First-principles data

rhombohedral RbSmO2 [R-3m] by r2SCAN -> ab-plane effective electron mass 0.59 m0, electron effective mass along c 0.62 m0
tetragonal KNaMgTe2 [I-4m2] by r2SCAN+SOC -> valence-band spin splitting Δ_v 120 meV, spin splitting of the conduction band 0.00 meV, coefficient α of the linear-in-k spin splitting in the conduction band 0.08 eV Å